Simulation summary

With HISS, we obtain for the (100) surface of BaAl2Te4 (P4/nbm) (12.7 Å film) a theoretical smallest direct gap of 2.951 eV. Calculations on ScInN₂ (Pmc2₁) with HISS yield an effective mass of electrons of 0.34 mₑ. With PBEsol, we obtain for HfTiInN (P-3m1) a volume per atom of 15.3 A^3/atom. With HISS+SOC, we obtain for a (10-11)-oriented surface of SrCa₈Bi₆ (R-3) (14.8 Å film) a VBM depth below vacuum of 3.49 eV. With sX-LDA, we obtain for Ca₄BiTe₂Br (Cccm) a theoretical VBM–CBM gap of 0.71 eV. Calculations on a neutral gallium vacancy (V_Ga) in GdCo₃Ga₂ (P6/mmm) (36-atom cell, from the pure elements) with r2SCAN (remark: doubtful) yield an energy of formation of 2.29 eV. With DD-RSH-CAM, we obtain for a substitutional tin impurity at the germanium site (Sn_Ge) (3-fold site) in ZrGe₂N₄ (R3m) (1 in 8) a theoretical largest E_g near the Fermi energy of 2.041 eV and a theoretical E_gap (HOMO-LUMO) of 2.041 eV. With PBEsol, we obtain for a neutral lead vacancy (V_Pb) (site 2 of 2) in CsNaPb₂Br₆ (R3) (40-atom cell) a theoretical largest E_g near the Fermi energy of 2.438 eV and a theoretical E_gap (HOMO-LUMO) of 0.000 eV. With PET-OMat-S (machine-learned potential), we obtain for Y2Ni8InSnAl4 (C2/m) a Hill-averaged shear modulus G_H of 36.66 GPa, an E_VRH of 96.85 GPa, a maximum phonon frequency at Γ (simulation cell) of 350.8 cm^-1, a mixing enthalpy with respect to R-3m YNi₄SnAl₂ and R-3m YNi₄InAl₂ of 0.820 meV/atom, a Poisson's ratio ν_H in the Hill approximation of 0.321 and an aggregate compressional wave velocity V_P of 4.618 km/s. Calculations on the (100) surface of La4Cu2O (I4/mmm) (12.3 Å film) with vdW-DF2 (remark: doubtful: it includes the strain energy of another functional's geometry) yield a surface energy σ of 0.76 J/m^2. Calculations on a (0 1 0)-oriented surface of HgZn₄S₂Te₃ (Cm) (8.3 Å film) with r2SCAN yield a VBM depth below vacuum of 5.61 eV. Calculations on SnMoPtSe₆ (Cm) with vdW-DF2 (remark: doubtful: it includes the strain energy of another functional's geometry) yield a mixing enthalpy with respect to C2/m Sn₂PtSe₆ and C2/m Mo₂PtSe₆ of 59.79 meV/atom.